Simulation summary

According to PBE0-D3(BJ)//ωB97X-D3(BJ), the dissociation of an isolated CF3CH2CHF2 molecule into CHF2CHCF3 and H⁻ upon capture of a free electron (parent molecule: 1,1,1,3,3-pentafluoropropane) (remark: not checked against measurements) has a thermodynamic energy threshold E_thr at 0 K of 3.69 eV.

According to ωB97M-V//ωB97X-D3(BJ), the gas-phase dissociation HfCp2H2 → HfCpH2 + Cp (remark: not checked against measurements) has a dissociation energy at 0 K of 4.92 eV.

According to HSE06 on r2SCAN+rVV10 geometries, layered hexagonal Al0.67Sc0.33N doped with 16.7 cat% Ga, held flat (clamped to the wurtzite phase's (0001) plane at -1% biaxial strain, one quasi-random Al24Sc16Ga8N48 cell) (remark: not checked against measurements) has a valence-band maximum (VBM) position vs. that of the WZ film, with energies lined up at the anions of 1.44 eV and a lowest unoccupied level with respect to that of the wurtzite film, using the anions for alignment of -0.57 eV.

At the r2SCAN level, an O atom (bonded to 1 In and 3 Zn at 1.96 to 2.18 Å) in InGaZnO4 quenched into the amorphous state at 3 K ps⁻¹ (defect-free, quenched sample 2) (remark: such values missed their lab check; a learned potential made the glass) shows a ¹⁷O quadrupole coupling constant (C_Q) of -2.50 MHz and a quadrupolar asymmetry of 0.85.

According to ωB97X-D3(BJ), the transition state of the gas-phase ligand exchange WH2Cp2 + AlH3 → WH3Cp + AlH2Cp (singlet path, step 1 of 2) has an Al–C distance (bond formed in the reaction) of 2.08 Å and a MBO of the Al–C bond that forms in the reaction of 0.64.

According to PBEsol ΔSCF on r2SCAN+rVV10 geometries, an O atom (bonded to C and Si, and to Mo of the surface) of intact adsorbed SiMe3(OEt) on clean Mo(110) surface (coverage 0.89 per nm²) (remark: its lab check passed, but had no case like this) has a BE(O 1s) relative to the Fermi edge with single-line experimental calibration of 532.87 eV.

At the detailed balance with unit sticking on r2SCAN+rVV10//rev-vdW-DF2 level, cyclo[CH2CH2CH2CH2CH2CH2] adsorbed on Cu(111) (remark: the same calculation in rev-vdW-DF2 missed its lab check on binding energies) shows a log10(k_d/s⁻¹) for desorption at 200 °C of 8.4, a log10(k_d/s⁻¹) for desorption at 300 °C of 9.5 and a log10(k_d/s⁻¹) for desorption at 400 °C of 10.3.

At the optB88-vdW//rev-vdW-DF2 level, the MoSi2(112) surface reaction SiF3CH3* → SiF2CH3* + F* (tetragonal structure, Si-terminated slab, 14.5 at./nm² of preadsorbed F) (1.24 nm² cell) (remark: the same calculation in rev-vdW-DF2 missed its lab check on clean surfaces' barriers; the surface itself rearranges; the layer rearranges into a lower form than its reference; an adsorbed state may be short-lived; the layer has a lower arrangement that the search missed; counts from the reactant's rearranged layer; the top may be too high, as its layer is in a higher form than the reactant's; may include a further rebuilding of the surface) shows an activation barrier relative to the adsorbed reactant of 2.49 eV.

At the r2SCAN level, W substituting for Ni at the Σ3 (112)[1-10] symmetric tilt grain boundary in NiAl with the CsCl structure (substituting on the most compressed Ni site, one solute atom per 0.80 nm²) (remark: not checked against measurements) shows an E_seg vs. substitutional solute in bulk NiAl (E_seg < 0: segregation favored) of -0.04 eV.

According to collision theory for hard spheres 5 Å across, gas-phase ligand exchange between NiCl2 and Al(CH3)3 to form Ni(CH3)Cl and Al(CH3)2Cl (remark: not checked against measurements; no saddle was found, and the real rate may be far lower; the pair may be trapped as a complex) has an upper-bound log₁₀[k_∞(100 °C)/(cm³ molec⁻¹ s⁻¹)] of -9.5, an upper-bound log₁₀[k_∞(200 °C)/(cm³ molec⁻¹ s⁻¹)] of -9.4, an upper-bound log₁₀[k_∞(300 °C)/(cm³ molec⁻¹ s⁻¹)] of -9.4 and an upper-bound log₁₀[k_∞(400 °C)/(cm³ molec⁻¹ s⁻¹)] of -9.4.

According to LDA, SrTiO3 perovskite ((111) film clamped to the lattice of SrVO3, space group P-1, pseudocubic axes a ≤ b ≤ c) (remark: not checked against measurements) has an a of 3.810 Å, a b-axis lattice constant of 3.822 Å, a length of lattice vector c of 3.834 Å, a V_cell/Z of 55.79 Å^3, an average inter-octahedral bond angle at the shared anions of 168.8 deg and a largest deviation of α, β or γ from 90° of 1.5 deg.

According to HSE06 (partly with r2SCAN force constants) + T-matrix and Boltzmann transport, Ga on Be's site in wurtzite BeO (space group P63mc) (charge +1, no free-carrier scattering, 1e20 defects/cm³) (remark: the same calculation in r2SCAN missed its lab check on dopants that give free carriers) has an average mass-only phonon-defect scattering rate at 3 THz of 3.6 ns⁻¹, an average mass-only phonon-defect scattering rate at 4 THz of 21 ns⁻¹, an average mass-only phonon-defect scattering rate at 6 THz of 380 ns⁻¹, an average mass-only phonon-defect scattering rate at 8 THz of 110 ns⁻¹, an average mass-only phonon-defect scattering rate at 12 THz of 51 ns⁻¹ and an average mass-only phonon-defect scattering rate at 16 THz of 73 ns⁻¹.